DFT results

Compound	Space group	Case	Functional	Remark	Result
ZrHf₂Se	Cmcm, #63	-	r2SCAN	-	enthalpy of formation -0.70 eV/atom
HfTiNi2Ge4	P4mm	neutral Ti interstitial, 32-atom cell, from the pure elements	SCAN+rVV10	doubtful: it includes the strain energy of another functional's geometry	defect formation enthalpy ΔH_f 1.07 eV
K₃Cl₂I	P3̄m1, #164	(112̄0) surface plane, 4.6 Å thick film	HSE06	-	calculated band gap 4.80 eV
Mg₃Y₃AuAgCu	P3, #143	-	HISS	-	electronic DOS in a window of about ±0.4 eV centered on the Fermi energy 0.638 states/eV per atom
GaS	R3̄m, #166	Ti substituting for Ga, 25% Ti-doped	r2SCAN+rVV10	doubtful: the moment doesn't fit the electron count, so bands are partly filled on this k-mesh	total spin magnetic moment of the cell 0.714 μB; maximum local spin moment 0.506 μB
SrRh₂Ga₂	Fddd, #70	(010) surface plane, 10.5 Å thick film	r2SCAN	-	mean NN distance 2.579 Å; geometric slab thickness excluding atomic radii 9.073 Å; shortest interatomic contact 2.407 Å
MgVO3	Cmcm	(010) surface, 15.2 Å film	HSE12s	-	magnetic moment per atom 0.20 μB/atom
V₃WMo₄	P4/mmm, #123	neutral W vacancy, 32-atom cell, μ_i = μ_i(pure element)	MACE-MPA-0 (machine-learned potential)	-	defect formation enthalpy ΔH_f 3.71 eV
Sr₂HgAsSb	Cmc2₁, #36	-	PBEsol	-	mean atomic volume 30.1 A^3/atom
RhPd₅	Cmmm, #65	(010) surface plane, 5.8 Å thick film	r2SCAN+D3(BJ)-ATM	-	workfunction 5.06 eV
GaSF	R3m	sheet, 1 layer	TASK	doubtful	VBM depth below vacuum 7.53 eV
L12 NbRu₃	Pm3̄m, #221	(311) surface plane, 5.8 Å thick film	HSE06	doubtful: it includes the strain energy of another functional's geometry	surface energy 3.02 J m⁻²
PdS	P3̄m1, #164	neutral interstitial O atom, biaxial ε_∥ = +2% on (0001), 36 atoms/cell	TPSS	-	electronic DOS in a window of about ±0.4 eV centered on the Fermi energy 0.547 states/eV per atom
MgFe6Ge6	P6/mmm	neutral Ge vacancy (site 2 of 3), 39-atom cell	HSE06	-	electronic DOS in a window of about ±0.4 eV centered on the Fermi energy 0.352 states/eV per atom; spin polarization around the Fermi energy -30.68 %; total spin magnetic moment of the cell 47.68 μB; maximum local spin moment 2.952 μB
tetragonal Pb₃O₄	-	Rh substituting for Pb (6-fold site), on 1 of 12 sublattice sites	PBEsol	-	total spin magnetic moment of the cell 1 μB; maximum local spin moment 0.460 μB
V₄AuAsN₂	P6̄m2, #187	(112̄0) surface plane, 4.5 Å thick film	PBEsol	-	surface energy 2.02 J m⁻²
V2Si2O7	C2/m	Ga substituting for Si, 1 in 6	r2SCAN	-	substitution energy 2.75 eV
Nb₂AlSb₃	P4̄m2, #115	neutral Sb self-interstitial, 24-atom cell, μ_i = μ_i(pure element)	PET-MAD-S 1.6 (machine-learned potential)	-	defect formation enthalpy ΔH_f 5.19 eV
Ta₂GaC MAX phase	-	vanadium substituting for Ta, on 1 of 16 sublattice sites	r2SCAN	-	lattice parameter along the a axis 3.098 Å; unit-cell edge length c 13.51 Å; doped-site bond distance d_avg, averaged over the 3 nearest neighbours 2.079 Å; change in average atomic volume -0.912 %
Sr₂CaPd₃Sb₄	P4̄m2, #115	neutral Sb-on-Pd antisite (5-fold site), 30-atom cell, μ_i = μ_i(pure element)	r2SCAN+SOC	doubtful: it includes the strain energy of another functional's geometry	defect formation enthalpy ΔH_f 2.30 eV
Sr₂In₂O₅	C2/m, #12	-	HSEsol	-	calculated minimum direct band gap 3.393 eV
Y2Sc5GaN8	C222	neutral N interstitial, 32-atom cell	PBEsol	-	total spin magnetic moment of the cell 0.995 μB
ScPdSn	P6̄2c, #190	Cd substituting for Pd (10-fold site), on 1 of 12 sublattice sites	HSE06	doubtful	substitution energy 1.85 eV
TaVPt₁₄	P4/mmm, #123	neutral vanadium-on-Pt antisite (site 1 of 5), 32-atom cell, μ_i = μ_i(pure element)	r2SCAN	doubtful: the cells may be in different spin or electronic states, so their differences needn't come from the stated change	defect formation enthalpy ΔH_f -1.82 eV